DFT results

A two-dimensional structure of GeO was studied in revPBE, where its ionization potential equals 5.5 eV.

A two-dimensional structure of ZrPtS2Se2 (in the unit cell of ZrSnS2Se2) was studied in LDA (remark: doubtful), where its ionization potential equals 5.9 eV.

Within HSE, a two-dimensional structure of PtS2 (in the unit cell of PtSe2) is found to have an ionization potential of 6.8 eV.

Within HSE06@PBE, a two-dimensional structure of TeI is found to have an ionization potential of 5.8 eV.

A two-dimensional structure of Sb4Ga2Se6Te3 was studied in GGA-PBEsol (remark: doubtful), where its ionization potential equals 4.8 eV.

A two-dimensional structure of V2MoReSeS7 (in the unit cell of W2MoReSeS7) was studied in HSEsol (remark: doubtful), where its ionization potential equals 6.1 eV.

A sheet of GePH6F was studied in PBE+D3 (remark: doubtful), where its ionization potential equals 7.0 eV.

Within HSE03, a sheet of BiSbSeTe2 (remark: doubtful) is found to have an ionization potential of 5.4 eV.

Within GGA-PBE, a two-dimensional structure of SnSe2 is found to have an ionization potential of 6.1 eV.

Within HSE06@PBE, a two-dimensional structure of As4P3I3 (biaxial strain ε∥ = +2%) (remark: doubtful) is found to have an ionization potential of 5.6 eV.

A sheet of MoSSe (+3% biaxial strain in its plane) was studied in GGA-PBEsol (remark: doubtful), where its ionization potential equals 5.4 eV.

Within r²SCAN, a two-dimensional structure of CdF2 is found to have an ionization potential of 9.1 eV.

A sheet of MgSn3O4 was studied in GGA-PBE (remark: doubtful), where its ionization potential equals 5.3 eV.

A two-dimensional structure of BiOI (ε = +3% along the shortest lattice translation, zero transverse strain) was studied in GGA-PBE, where its ionization potential equals 6.2 eV.

Within vdW-DF-C09, a two-dimensional structure of Sn2ZnO3 (remark: doubtful: it relaxed to a cell whose proportions differ from the given one's by over 8%) is found to have an ionization potential of 5.1 eV.

A two-dimensional structure of Bi2AsSb3Se4Te5 (uniaxial ε = -1.2% along the shortest lattice translation) was studied in LDA (remark: doubtful), where its ionization potential equals 5.1 eV.